Computed values

We ran r2SCAN meta-GGA on a Bi_Sr center in BaSrTiS4 (P2_1/m, no. 11) (1 in 4) and found that its net magnetic moment of the simulation cell (spin only) is 0.996 μB and its maximum local spin moment is 0.405 μB.